Calculated properties

When a neutral In monovacancy in In8Te12S3 (C2/c) is calculated with r2SCAN+rVV10, the change in net magnetic moment per vacancy is 0.95 μ_B.
We ran r2SCAN+U on a neutral vanadium monovacancy in BaV4O9 (P2/c) and found that its change in net magnetic moment per vacancy is 1 μ_B.
We ran r²SCAN on a neutral Cu monovacancy in CuGaOS (P2_1/c) and found that its change in net magnetic moment per vacancy is 0.00 μ_B.
We ran r²SCAN on a neutral Al monovacancy in monoclinic SrAl2O4 and found that its change in net magnetic moment per vacancy is 1 μ_B.
When a neutral O monovacancy in sarcopside-type Ni3(PO4)2 (P2_1/c) is calculated with r2SCAN+U, the change in net magnetic moment per vacancy is 0.00 μ_B.
We ran r2SCAN+rVV10 on a neutral O monovacancy in Ba7YO8 (Fm-3m) and found that its change in net magnetic moment per vacancy is 0.00 μ_B.
We ran HSE06 on a neutral O monovacancy in Ti2GeO6 (Ibam) and found that its change in net magnetic moment per vacancy is 0.00 μ_B.
When a neutral Zn vacancy in ZnAl2S4 (I-4) is calculated with r²SCAN, the change in net magnetic moment per vacancy is 2 μ_B.